Computed values

According to r2SCAN meta-GGA, Hf2SnVSe8 (P3m1) (remark: doubtful: it includes the strain energy of another functional's geometry) has a heat of formation of -1.1 eV/atom. At the r2SCAN+D3(BJ) level, Hg3GeO4 (P1) (remark: without LO-TO splitting) shows a highest Γ-point phonon frequency of 797 1/cm. At the r2SCAN meta-GGA level, trigonal Mg2Zn2S3Se (#156) shows a lowest zone-center optical phonon frequency (negative if imaginary) of 45.39 1/cm, a mean phonon thermal conductivity κ_ph at a temperature of 300 K of 12.99 W/(m K), an in-plane (⊥ c) lattice thermal conductivity at 300 K of 14.74 W/(m K), a κ_L,c(300 K) of 9.478 W/(m K) and a directionally averaged lattice thermal conductivity at 300 K without isotope scattering of 13.62 W/(m K). At the DFT (PBEsol) level, Ba2CuSi (R3m) shows a K_0 of 14 GPa.